ZrB12/AlSb (001) interface; r2SCAN with HSE06 band edges (remark: this method failed its lab check); Schottky barrier height for electrons 0.86 eV; Schottky barrier height for holes 0.71 eV